Calculated properties

Compound; Symmetry; Case; Method; Remark; Result
amorphous In-Ga oxide (In:Ga = 3:1); -; "Ga atom (neighbours O at 1.81, 1.83 and 1.92 Å; H at 1.60 Å; nearest metal Ga at 3.06 Å; 1.6 Å from the defect) at an O vacancy holding two H (charge +2; as one H on metal and a hydroxyl; the missing O was bonded to 2 In and 2 Ga; nearest metals Ga at 2.0 Å, In at 2.2 Å, Ga at 2.2 Å, In at 2.7 Å and Ga at 3.4 Å)"; LAK on r2SCAN geometries; "such values missed their lab check; a learned potential made the glass"; "⁷¹Ga NMR quadrupolar coupling parameter C_Q 19.7 MHz; quadrupolar asymmetry 0.37"
copper; No. 225; interstitial-substitutional B-S pair (S on the Cu site), supercell of 108 sites, d_pair = 1.83 Å, no host neighbors in common, CN(B–Cu) = 4; r2SCAN meta-GGA; "not checked against measurements; the lone B has another site of nearly the same energy"; binding energy of the complex (positive if association is favoured) 0.511 eV
β-phase Si3N4 (0001) surface functionalized with NH2 at 6.0 groups/nm² and NH at 6.0 groups/nm²; -; etch step (*N)2(*NH)Si(OH) + HF(g) + H2O(g) → (*N)2SiF(OH)···*NH2 + H2O(g) (HF adding across the Si-N back bond (to *NH), with H2O as the proton's relay), simulation box with 1.50 nm² in-plane area; HSE06-D3(BJ)//r2SCAN+rVV10; "not checked against measurements; a better way to the gas may need less"; E_des of the gaseous product 0.66 eV
amorphous Al2O3 with 7.2 OH/nm²; -; "reaction Mo(cht)(CO)3 → Mo(cht)(CO)2* + CO (Mo(cht)(CO)3 = tricarbonyl(cycloheptatriene)molybdenum) at a full inhibitor layer of bis(dimethylamino)dimethylsilane (bound by SiMe2(NMe2)2 + H* → SiC4H12N* + C2H7N; 1.8 per nm²), 1.11 nm² of surface per supercell"; HSE06-D3(BJ)//r2SCAN+rVV10; "not checked against measurements; from a constrained structure, not a true saddle; one patch of a glass that a learned potential made; the constraint may raise the top; the slab has a lower form"; "ETS relative to the separated reactants 1.75 eV; activation barrier relative to the adsorbed state 2.47 eV; transition-state destabilization by the inhibitor (positive if raised), inhibited minus uninhibited surface at their respective best sites 1.49 eV"
reaction of aqueous HF2⁻ with SiH2(SiH3)-Br (a cluster model of Si after halogen etching) that breaks the Si-Br bond; -; with 3 extra explicit water molecules and 1 M etchant, via an associative route; ωB97M-V/C-PCM//B3LYP-D4; "this method missed its lab check; the change with temperature is unreliable; rough, as its top isn't a saddle"; log10 k (Eyring, per bond, k in s⁻¹, 80 °C, 1 M etchant) 6.3
Si(100)(2×1) with two H atoms per dimer (one on each Si); -; "etch step (*O)(*Si)(*SiH)SiF + HF(g) → (*Si)(*SiH)SiF2···*OH (HF adding across the Si-O back bond; O inserted in one of its back bonds), simulation box with 1.18 nm² in-plane area"; HSE06-D3(BJ)//r2SCAN+rVV10 with a CCSD(T) cluster correction; r2SCAN+rVV10 missed its lab check on barriers; "Ea (from the adsorbed state) 1.33 eV; TS energy relative to isolated reactants 0.99 eV; reverse activation barrier 0.40 eV"
the reaction AlCl* → Al* + Cl* on Mo(110); -; -; RPBE//rev-vdW-DF2; this method puts whole depositions too far uphill; reaction energy for separately adsorbed reactants and products 0.07 eV
HfCp2Me2 adsorbed on α-cristobalite SiO2(101) with 2.4 OSiMe3 and 2.4 OH per nm²; -; intact molecule, surface coverage 0.61 nm^-2; r2SCAN+rVV10; "not checked against measurements; one of several forms of this termination"; adsorption energy, defined as E(adsorbate/surface) − E(surface) − E(free adsorbate) -0.54 eV
bare W(110) surface; -; "reaction BuSH → SBu* + H* (by S-H scission; BuSH = butanethiol), 1.13 nm² supercell, gas pressure 10 Pa"; transition-state theory on rev-vdW-DF2//r2SCAN+rVV10; "this method missed its lab check on sticking probabilities; an upper limit; no saddle was found"; "log10 of the site-normalised net rate (s⁻¹) at 150 °C, parallel reactions not considered 4.4; log10 of the site-normalised net rate (s⁻¹) at 250 °C, parallel reactions not considered 4.4; log10 of the site-normalised net rate (s⁻¹) at 350 °C, parallel reactions not considered 4.3; log10 of the site-normalised net rate (s⁻¹) at 450 °C, parallel reactions not considered 4.3"
interstitial H in amorphous Ga-Zn-O with an Ga/Zn atomic ratio of 5/1; -; per-site values, averaged; HSE06 + transition-state theory with r2SCAN prefactors; "a learned potential made the glass; not checked against measurements"; "base-10 logarithm of the transition-state-theory rate (per second) of the lowest-barrier H hop between metal neighbors, q = -1, 100 °C 2.3; base-10 logarithm of the transition-state-theory rate (per second) of the lowest-barrier H hop between metal neighbors, q = -1, 250 °C 5.4; base-10 logarithm of the transition-state-theory rate (per second) of the lowest-barrier H hop between metal neighbors, q = -1, 400 °C 7.1"
gaseous Al(OMe)3; -; name: trimethoxoaluminium; r2SCAN-D4//ωB97X-D3(BJ); "not checked against measurements; the ion is at best metastable"; "adiabatic electron affinity Eea 0.28 eV; anion vertical detachment energy 1.31 eV"
amorphous In-Ga-Zn oxide (In:Ga:Zn = 1:3:2); -; O atom (neighbours Ga at 1.88 Å (which has 5 O), In at 2.10 Å (5 O), In at 2.18 Å (6 O)), defect-free, quenched sample 3, 1 eV broadening, energy scale calibrated to ZnO's measured peak; r2SCAN with a full core hole; "such values missed their lab check; a learned potential made the glass"; "X-ray absorption onset E_onset at the O K edge (0.25 Mb criterion) 531.84 eV; centre of gravity of the oxygen K-edge X-ray absorption spectrum over 528–548 eV 538.39 eV; O K-edge NEXAFS peak position (1st of 3) 533.6 eV; O K-edge XAS peak position (peak 2 of 3) 538.1 eV; O K-edge XAS peak energy E_peak (3rd of 3) 540.1 eV"
the gas-phase ion-pair formation e⁻ + n-C4H10 → CH3CHCH2CH3⁺ + H⁻ + e⁻; -; parent molecule: butane; ωB97M-V//ωB97X-D3(BJ); not checked against measurements; reaction threshold energy from thermochemistry at 0 K 10.47 eV
titanium(III) nitride; No. 225; silicon diffusing by the vacancy mechanism, on the Ti sublattice, in a pair with one Ti vacancy; RPBE on r2SCAN geometries; not checked against measurements; impurity–vacancy binding energy (positive if attractive) 0.32 eV
SiN(C(CH3)(NCH3))(CH3)/Ru(10-11); -; -; r2SCAN+rVV10//rev-vdW-DF2; "the same calculation in rev-vdW-DF2 missed its lab check; some starts fell apart, so it may be short-lived"; formation energy referenced to gas-phase CH4, NH3, SiH4 and H2 0.53 eV
underdense amorphous InGaZnO4 of density 5.53 g/cm³; -; "O atom (bonded to 1 Ga and 2 Zn; 2.93 Å from the defect) at interstitial H (charge -1; as H on metal; nearest metals Zn at 1.7 Å, In at 1.9 Å, Ga at 3.1 Å, Ga at 3.4 Å and Zn at 3.4 Å)"; r2SCAN meta-GGA; "such values missed their lab check; a learned potential made the glass; usually not the lowest form at this charge"; "¹⁷O quadrupolar coupling constant C_Q 4.48 MHz; quadrupolar asymmetry 0.24"
amorphous 3:1:2 indium-gallium-zinc oxide; -; In atom (bonded to 5 O at 2.06 to 2.26 Å), pristine structure from quench run 6; r2SCAN meta-GGA; "such values missed their lab check, which had only other elements; a learned potential made the glass"; "C_Q (e²qQ/h) of ¹¹⁵In -330 MHz; quadrupolar asymmetry 0.23"
second intermediate minimum along the reaction coordinate for Si–N scission by HF in the water-solvated silicon nitride model cluster SiF3-NH2; -; "3 further explicit waters, etchant at 1 mol/L, associative path; at this point: adduct"; ωB97M-V/SMD//B3LYP-D4; -; "Wiberg bond index (WBI) for the Si-N bond to the departing group 0.49; q_IAO(central Si) 2.07 e; intrinsic atomic orbital (IAO) charge of the departing nitrogen -0.79 e"
dinickel silicide; No. 62; Vac_Si; r2SCAN + dilute-defect thermodynamics; not checked against measurements; low-temperature effective formation energy at exact stoichiometry 1.02 eV
reaction Ru(chd)(CO)3(g) + 3 [AlH(CH3)2]2(g) → RuAl6(s) + chd(g) + 3 CO(g) + 6 CH3(g) + 6 CH4(g); -; chd: 1,3-cyclohexadiene; ωB97M-V with measured sublimation enthalpies and rev-vdW-DF2's formation energy of the solid; this method missed its lab check; ΔrH(298 K) 8.31 eV
amorphous 2:3:1 indium-gallium-zinc oxide; -; "O atom (bonded to 2 In and 2 Ga; 2.58 Å from the defect) at interstitial H (charge -1; as H on metal; nearest metals In at 1.8 Å, Ga at 1.8 Å, Zn at 2.8 Å, Ga at 3.0 Å and In at 3.1 Å)"; r2SCAN meta-GGA; "such values missed their lab check; a learned potential made the glass; usually not the lowest form at this charge"; "¹⁷O quadrupolar coupling constant C_Q 4.71 MHz; quadrupolar asymmetry 0.52"
gas-phase ligand-exchange reaction HfF4 + SiH2Cl2 → HfClF3 + SiH2ClF; -; -; ωB97X-D3(BJ); -; "entropy of activation at 298 K and 1 bar (singlet pathway, from separated reactants) -157.4 J/(mol K); zero-point vibrational energy contribution to the enthalpy of activation from separated reactants along the singlet path 3.8 kJ/mol"
NO* + * → N* + O* on Si-terminated TaSi2(10-12), with * a surface site; -; -; harmonic transition-state theory on optB88-vdW//rev-vdW-DF2; "the same calculation in rev-vdW-DF2 missed its lab check on barriers; the surface itself rearranges"; "log10 kf(200 °C) in s⁻¹ 10.3; log10 kf(300 °C) in s⁻¹ 10.8; log10 kf(400 °C) in s⁻¹ 11.2; log10 of the backward rate constant in site⁻¹ s⁻¹ at 300 °C and unit coverages -19.2"
TaN(001)/amorphous Al2O3/TaN(001) with an excess of 4.8 O atoms nm⁻²; -; model's 80 O atoms bonded to three Al in the amorphous Al2O3 in a stack; PBEsol on r2SCAN geometries; "atoms' shifts narrowly missed their lab check; one small model of the interface; the stack has a lower, rebuilt form; the shift's zero is unsure by a few tenths of an eV"; "mean initial-state ΔEB(O 1s) relative to the mean EB at 3–5.5 Å from the metal in amorphous Al2O3 -0.15 eV; O 1s ΔBE (initial state, min) vs. the a-Al2O3 average at 3–5.5 Å from the metal -1.40 eV; highest O 1s binding energy shift in the initial-state approximation, relative to the average binding energy in amorphous Al2O3 at 3–5.5 Å from the metal 0.94 eV"
clean CoSi2(111) surface with Si–Co–Si trilayer termination; -; "surface Si atom (bonded to 3 Co and 2 Si, and to O of the adsorbate; level with the adsorbate-free surface's top heavy atom; one of 2 alike) beside intact adsorbed Si(OEt)4, at a coverage of 0.91/nm²"; r2SCAN+rVV10; -; "min. Si-Co bond distance 2.25 Å; Si-Co bond length (max) 2.27 Å; shortest Si-Si bond distance 2.56 Å; longest Si-Si bond distance 2.57 Å; r(Si_surf–O_ads) 1.80 Å"
AlN(10-10) with NH2 on every surface Al and H on every surface N, one per atom; -; "reaction N-AlEt2* + H → N-AlEt* + C2H6 (ligand's removal by a hydrogen atom; following N-H* + AlEt3 → N-AlEt2* + C2H6; the grafted Al is bonded to one N and one NH2 of the surface), slab model with a 0.93 nm² lateral cell"; RPBE//r2SCAN+rVV10; not checked against measurements; "adsorption energy before reaction (negative if bound) 0.11 eV; reaction energy with both reactants and products at infinite separation -2.06 eV; energy of the adsorbed products relative to the separated reactants, before desorption -1.87 eV; ΔE_des of the gaseous product -0.19 eV"
nonpolar o-phase (Pbcn) Hf0.5Zr0.5O2 (111) film with 5 layers of metal ions and vacuum on both sides; -; indices defined for lattice constants 4.9, 5.7, 5.2 Å, hafnium and zirconium occupying alternate planes, double-sided adsorption with 4 H2O per side in a 48 Å² cell; LDA on r2SCAN+rVV10 geometries; not checked against measurements; "energy with respect to the bulk monoclinic (P21/c) phase and isolated H2O at 0 K -14.2 meV per cation; relative energy of the parent bulk polymorph, referenced to bulk monoclinic P21/c 194.4 meV per cation"
gas-phase reaction Sn(dmamp)2 + H2O → Sn(OH)(dmamp) + Hdmamp; -; dmamp: 1-dimethylamino-2-methyl-2-propoxo; PBE0-D3(BJ); not checked against measurements; "enthalpy change of the reaction at 298 K 33.0 kJ/mol; entropy change of the reaction at 298 K and 1 bar 57 J/(mol K)"
β-Ga2O3 (C2/m) with Ta on 1.67% of the Ga sites (6.3×10²⁰ cm⁻³); -; periodic array of neutral dopants, site beside 6 O, at the undoped r2SCAN lattice, no spin-orbit coupling; LAK on r2SCAN geometries; not checked against measurements; "doped-to-undoped band velocity ratio at the Fermi surface, corrected for supercell band folding 0.98; fraction of spectral weight remaining in the unfolded band at the Fermi surface (FS) 98 %; projection of the band onto Ta atoms at the Fermi surface 1.2 %; wavefunction weight of the undoped band on the replaced atom at kF 0.9 %"
the gas-phase reaction Bi(NEt2)3 + H2O → Bi(NEt2)2(OH) + HNEt2; -; -; PBE0-D3(BJ); "not checked against measurements; the reactants first form a complex; the barrier from the reactants' complex may be much higher"; "HTS − ΣH(separated reactants) at 298 K, one step -9.1 kJ/mol; entropy of activation at 298 K and 1 bar (elementary step, from separated reactants) -157 J/(mol K)"
reaction Sc(cyclo[C(CH2)CHCHCHCH])* → Sc* + cyclo[C(CH2)CHCHCHCH]* on Al/Sc-terminated Al3Sc(111) precovered with 12.1 N per nm²; -; slab area 1.16 × 10⁻¹⁴ cm² per cell; rev-vdW-DF2; "the layer has a lower arrangement that the search missed; the surface itself rearranges; counts from the reactant's rearranged layer; the top may be too high, as its layer is in a higher form than the reactant's; may include a further rebuilding of the surface"; "breaking Sc-C bond distance at the TS 2.70 Å; imaginary frequency of the transition state (magnitude, rigid slab) 58 cm⁻¹; Bader charge on the adsorbate in the transition state (net) 0.01 e; zero-point energy correction to the forward activation energy -0.05 eV"
gallium mononitride; -; Cr_Ga, spin-polarized, total moment 3 μB at charge state 0 and 4 μB at charge state -1; HISS; such values missed their lab check; "vertical emission energy for radiative electron capture at charge state 0 0.11 eV; vertical optical ionization energy, electron to the conduction band, initial charge state -1 1.74 eV; vertical emission energy for recombination of a valence band hole with the defect in charge state -1 2.32 eV; vertical photoionization energy for hole emission from charge state 0 3.95 eV"